Calculated properties

Calculations on a bilayer heterostructure of H-MoSTe atop MoSe₂ (stacking sequence AbA CaC, Te-Mo-S with Te at the interface) (stacking sequence read from the bottom up, capital letters denote anions, lattice-matched by strain) with optB86b-vdW (remark: not checked against measurements; sensitive to the choice of valence shells) yield an energy relative to AbA BcB stacking of -7.94 meV per unit cell and an interlayer separation measured between the facing planes of atoms of 3.342 Å. With optB86b-vdW, we obtain for a bilayer of H-MoSeTe (Se-Mo-Te from the bottom) midway between AbA BcB and AbA CaC stacking (sites labeled bottom to top, uppercase for anions and lowercase for cations) (remark: not checked against measurements; sensitive to the choice of valence shells) an energy relative to AbA BcB stacking of 23.52 meV per unit cell and an interlayer separation measured between the facing planes of atoms of 3.421 Å.